a free-standing (101) film of 4 cation layers cut from polar orthorhombic (Pca21) Hf0.5Zr0.5O2, polar axis c, Hf and Zr in alternate planes, with 1 × (F⁻ added on the positive face and O replaced by F on the negative face) per 37 Å² cell by HSE06 on r²SCAN+rVV10 geometries (remark: not checked against measurements; the bare film is only metastable) → ΔE per added surface charge pair vs. the bare slab (HF consumed, H2O released, ΔE < 0 is favorable) -3.547 eV, ionisation potential shift relative to the clean slab (measured from the bulk valence band maximum, averaged over the two faces) 1.33 eV
freestanding (001)-oriented antipolar Pbca ZrO2 thin film with a thickness of 6 cation layers, planes indexed using lattice constants 10.1, 5.3, 5.1 Å, surface oxygen replaced by NH, 2 on each face of the 53 Å² cell by PBEsol on r²SCAN+rVV10 geometries (remark: not checked against measurements; the bare film is only metastable) → reaction energy ΔE per replacement of O with NH on the pristine film, consuming NH3 and releasing H2O (negative if favourable) 0.980 eV
a free-standing (101) film of 8 cation layers cut from non-polar orthorhombic (Pbcn) HfO2, indexed on a 4.9 × 5.7 × 5.2 Å cell, with 3 H2O taken up on each face per 41 Å² cell by LDA on r²SCAN+rVV10 geometries (remark: the same calculation in r2SCAN+rVV10 missed its lab check; the bare film is only metastable) → E_ads per H2O on the clean slab (negative if exothermic) -1.850 eV